First-principles data

Formula, Symmetry, System, Method, Remark, Result
PdRh2La2 (100) surface, P4/mbm, 3.7 Å film, DFT-HSE06, -, calculated band gap 0.0 eV
SrLa3Au4, P4/mmm, "neutral Sr-on-La antisite (site 3 of 3), 32-atom cell", DFT-r2SCAN, -, density of states within about 0.4 eV of the Fermi level 0.723 states/eV per atom
beta-Mg2P2O7, C2/m, -, DFT-PBEsol, -, hole mass (harmonic mean over directions) 2.180 m_e; shear modulus (Hill average) 67.30 GPa; Young's modulus (Hill average) 171.3 GPa; Poisson's ratio (Hill average) 0.273; longitudinal speed of sound in a polycrystal 8.270 km/s; transverse speed of sound in a polycrystal 4.624 km/s
In2K3Br5, I4/mmm, "neutral In antisite on the K site (site 1 of 2), 30-atom cell, from the pure elements", r2SCAN+rVV10, doubtful: it includes the strain energy of another functional's geometry, formation energy 2.7 eV
NiMgO3, R-3, -, TASK, -, hole mass (harmonic mean over directions) 4.701 m_e
Ge6SiC, R3m, "(11-20) surface, 5.7 Å film", DFT-r2SCAN, -, mean distance to the nearest neighbour 2.237 Å; distance between the film's outermost nuclei 4.853 Å; shortest distance between two atoms 1.550 Å
CoSeS (001) surface, P213, 5.6 Å film, vdW-DF-cx, doubtful: it includes the strain energy of another functional's geometry, surface energy 0.9 J/m²
NiYP2 (100) surface, I-4m2, 3.8 Å film, DFT-r2SCAN, -, density of states within about 0.2 eV of the Fermi level 0.423 states/eV per atom
Ni3Pd2Co2 (100) surface, Imm2, 3.9 Å film, PBEsol+DMFT, -, largest lasting moment of a d shell in the paramagnet 1.875 μB; largest instantaneous moment of a d shell 1.969 μB
MnNiSTe, R3m, "neutral Te vacancy, 28-atom cell, from the pure elements", optPBE-vdW, doubtful: it includes the strain energy of another functional's geometry, formation energy 2.2 eV
Hf2NbMoC4, R3m, "(11-20) surface, 4.8 Å film", DFT-HSE06, doubtful: it includes the strain energy of another functional's geometry, surface energy 3.5 J/m²
Pb2O3 (001) surface, Pnma, 8.8 Å film, DFT-HSE06, -, mean distance to the nearest neighbour 2.128 Å; distance between the film's outermost nuclei 7.604 Å; shortest distance between two atoms 2.026 Å
OsBa2HO6, Cm, "La at the Ba position, 1 in 10", DFT-PBEsol, not the ground state, net spin moment of the cell 5.905 μB; largest spin moment on one atom 0.538 μB
AcCsS2 (11-20) surface, R-3m, 6.6 Å film, HSEsol, -, calculated band gap 2.5 eV
SrBaSeTe, R3m, -, DFT-r2SCAN, -, hole mass (harmonic mean over directions) 0.478 m_e
ZnZr2Si, Amm2, -, DFT-PBEsol, -, lowest optical phonon at the zone centre (negative if imaginary) 137.2 cm⁻¹